Computed values

We ran r2SCAN on HSE06 geometries on the Zn–H complex (Zn_Si–Hᵢ) in diamond cubic silicon (No. 227) (charge 0, spin 1/2, about C1 symmetry, nucleus: Si with 3 Si at 2.32 to 2.35 Å and 1 Zn at 2.39 Å, with the most spin) (remark: probably depends on the cell's size; the isotropic part lacks core polarization) and found that its A_iso(²⁹Si) is -45.0 MHz and its ²⁹Si anisotropic hyperfine parameter b (with A∥ = a + 2b) is -19.1 MHz.
When interstitial F next to interstitial F in 4H-SiC (P63mc) (4H polytype, charge -1, spin 1/2, about Cs symmetry, nucleus: Si with 4 C at 1.85 to 1.89 Å, 4.36 Å from the atom with the most spin, mean of 2 alike) is calculated with hybrid DFT (HSE06) (remark: this charge is never the stable one; the isotropic part lacks core polarization), the A_iso(²⁹Si) is -17.6 MHz and the ²⁹Si anisotropic hyperfine parameter b (with A∥ = a + 2b) is -2.16 MHz.
We ran r2SCAN on HSE06 geometries on the Ti–vacancy complex (Ti_Si–V_N) in β-silicon nitride (No. 176) (charge -2, spin 1/2, on the N site with 3 Si at a mean 1.74 Å, about Cs symmetry, nucleus: Si with 3 N at 1.78 to 1.81 Å, 2.57 Å from the atom with the most spin, mean of 2 alike) (remark: the isotropic part lacks core polarization) and found that its A_iso(²⁹Si) is 78.2 MHz and its ²⁹Si anisotropic hyperfine parameter b (with A∥ = a + 2b) is -3.05 MHz.